| Crystal | System | Theory | Remark | Electromechanical coupling kt² [%] |
|---|---|---|---|---|
| wurtzite GaN with Nd on 33.3% of the cation sites | stress-free, one quasi-random Ga32Nd16N48 cell | DFT (PBEsol) | not checked against measurements | 5.4 |
| Ca-doped wurtzite ZnS with Ca on 8.33% of cation sites | no applied stress, one SQS realization with cell contents Zn₄₄Ca₄S₄₈ | DFT-LDA | not checked against measurements | 3.7 |